formula & symmetry & method & density [g/cm³] & E$_{compound}$ − E$_{competing}$ phases [meV atom⁻¹] & cohesive energy E$_c$ [eV per atom] \\
\hline
ThHfTe4I4 & C2 & r2SCAN+rVV10 & 6.30 & 49 & 3.84 \\
BeNa$_2$GeO$_4$ & I$\bar{4}$ & r²SCAN & 3.58 & 10 & 4.85 \\